Calculated properties

bare rutile TiO2(110), recoil ejection of O from the surface, kick along the outward normal to the O atom, which has 2 O-Ti bonds to the surface and is outermost, 1.15 nm² cell at 0 K; r2SCAN+rVV10 on r2SCAN geometries (remark: not checked against measurements); rigid dissociation energy for loss of neutral O (no atoms relaxed): 8.27 eV
monoclinic-phase HfO2 (-111), bare prior to replacing O with 2 Cl (3.1 per square nanometre), recoil ejection of Hf from the surface, outward normal recoil of Hf (4 Hf-O, 2 Hf-Cl surface bonds, depth 2.33 Å below the top atom), cell area 1.31 nm², 0 K; r2SCAN+rVV10 on r2SCAN geometries (remark: not checked against measurements); rigid dissociation energy for loss of neutral Hf (no atoms relaxed): 23.62 eV